Calculated properties

Within r2SCAN+rVV10, for the best-conducting or the mean polarisation, K2Cu5P3 (R3m) is found to have an energy of the lowest plasmon for the best-conducting or the mean polarisation of 1.63 eV. Within r2SCAN+rVV10, for the best-conducting or the mean polarisation, Y₆B₇F₆ (C2/m, no. 12) is found to have an energy of the lowest plasmon for the best-conducting or the mean polarisation of 1.96 eV. Sr₃Bi₄I₂ (I4/mmm, no. 139) was studied in r2SCAN, for the best-conducting or the mean polarisation, where its energy of the lowest plasmon for the best-conducting or the mean polarisation equals 2.99 eV. Within r2SCAN, for the best-conducting or the mean polarisation, MgNiAs (Pnma, no. 62) is found to have an energy of the lowest plasmon for the best-conducting or the mean polarisation of 17.60 eV. Within r2SCAN, for the best-conducting or the mean polarisation, Th₄SbTe₃ (Pm-3m, no. 221) (remark: above a zero of ε1 at 2.13 eV that is too damped to count) is found to have an energy of the lowest plasmon for the best-conducting or the mean polarisation of 12.14 eV. Li₂TlGe (Fm-3m, no. 225) was studied in r2SCAN, for the best-conducting or the mean polarisation, where its energy of the lowest plasmon for the best-conducting or the mean polarisation equals 11.78 eV. PdAl2 (Fm-3m) was studied in r2SCAN, for the best-conducting or the mean polarisation, where its energy of the lowest plasmon for the best-conducting or the mean polarisation equals 2.85 eV. Within r2SCAN+rVV10, for the best-conducting or the mean polarisation, KCu₄P₂ (R-3m, no. 166) (wavelength: 633, thickness: 10) is found to have an energy of the lowest plasmon for the best-conducting or the mean polarisation of 1.44 eV. Within r2SCAN, for the best-conducting or the mean polarisation, PtAu₂Al₆ (I4/mmm, no. 139) is found to have an energy of the lowest plasmon for the best-conducting or the mean polarisation of 2.58 eV. RhPtZn₂ (Fm-3m, no. 225) was studied in r2SCAN, for the best-conducting or the mean polarisation, where its energy of the lowest plasmon for the best-conducting or the mean polarisation equals 19.43 eV. Within r2SCAN, for the best-conducting or the mean polarisation, PtGaGe (P4/nmm, no. 129) (wavelength: 1240, thickness: 10) is found to have an energy of the lowest plasmon for the best-conducting or the mean polarisation of 16.38 eV. AgTcO₃ (Pm-3m, no. 221) was studied in r2SCAN, for the best-conducting or the mean polarisation, where its energy of the lowest plasmon for the best-conducting or the mean polarisation equals 3.64 eV.